Calculated properties

With PBE0-D3(BJ), we obtain for the gas-phase reaction InH2(SiMe3) → InH2 + SiMe3 a r(In-Si), leaving ligand, reactant geometry of 2.589 Å, a total Mayer-Wiberg bond order to the leaving ligand of 0.92, a relaxed bond force constant k_relaxed for the bond that dissociates of 115 N/m, a net charge on the dissociating ligand in the undissociated reactant from Bader analysis of -0.03 e and an electronic dissociation energy with fragments kept at their geometries in the reactant of 261 kJ/mol.